Task: estimate the BEEF-vdW result for a (11-20) film of HfN (about 8 Å thick).
Answer: density of electronic states g(E) within roughly 0.2 eV on either side of the Fermi level 0.329 states/eV per atom

Task: estimate the r2SCAN meta-GGA result for the (10-10) surface of TaV2 (space group P63/mmc) (4.4 Å film).
Answer: density of electronic states g(E) within roughly 0.2 eV on either side of the Fermi level 1.428 states/eV per atom

Q: What does r2SCAN meta-GGA give for a (10-10) slab of V-Cu compound VCu2 (space group P6/mmm) (d_slab = 17.9 Å)?
A: The density of electronic states g(E) within roughly 0.2 eV on either side of the Fermi level is 0.696 states/eV per atom.

Task: estimate the r2SCAN meta-GGA result for a (110) slab of Ti-Cr-Ir-Zn compound TiCrIrZn (space group F-43m) (d_slab = 10.7 Å) (remark: doubtful).
Answer: density of electronic states g(E) within roughly 0.2 eV on either side of the Fermi level 0.515 states/eV per atom, degree of spin polarisation around E_F 11.91 % and maximum site-projected spin moment 3.625 μ_B

Q: What does r2SCAN+rVV10 give for scandium nickel carbide (Sc3NiC4) (space group Immm)?
A: The density of electronic states g(E) within roughly 0.2 eV on either side of the Fermi level is 0.228 states/eV per atom.

Task: estimate the vdW-DF3-opt1 result for a (100) slab of Ca-Ag-Zn compound CaAg2Zn2 (space group I4/mmm) (d_slab = 8.2 Å) (remark: doubtful).
Answer: density of electronic states g(E) within roughly 0.2 eV on either side of the Fermi level 0.470 states/eV per atom

Task: estimate the r2SCAN+SOC result for the (100) surface of YRh2Ga2 (space group P4/nmm) (8.4 Å film).
Answer: density of electronic states g(E) within roughly 0.2 eV on either side of the Fermi level 0.457 states/eV per atom

Task: estimate the r2SCAN+rVV10 result for a (11-20) slab of Co-Ni-Cu compound CoNi3Cu2 (space group P3m1) (d_slab = 7.4 Å).
Answer: density of electronic states g(E) within roughly 0.2 eV on either side of the Fermi level 0.743 states/eV per atom, degree of spin polarisation around E_F -57.86 % and maximum site-projected spin moment 2.106 μ_B

Q: What does HSE06 hybrid DFT give for the Ti5WGe2Si2 (100) surface (space group Cmmm) (d_slab = 5.3 Å)?
A: The density of electronic states g(E) within roughly 0.2 eV on either side of the Fermi level is 0.471 states/eV per atom.

Q: What does r2SCAN meta-GGA give for a (110) slab of Ag-Cu compound Ag7Cu (space group P4/mmm) (d_slab = 4.0 Å)?
A: The density of electronic states g(E) within roughly 0.2 eV on either side of the Fermi level is 0.286 states/eV per atom.

Q: What does HSE06 hybrid DFT give for a (110) slab of Ca-Pd-In compound Ca2PdIn (space group P4/mmm) (d_slab = 5.0 Å)?
A: The density of electronic states g(E) within roughly 0.2 eV on either side of the Fermi level is 0.374 states/eV per atom.

Task: estimate the HSEsol result for a (10-10) slab of Mg-Y-Al compound MgYAl (space group P6_3/mmc) (d_slab = 13.1 Å).
Answer: density of electronic states g(E) within roughly 0.2 eV on either side of the Fermi level 0.665 states/eV per atom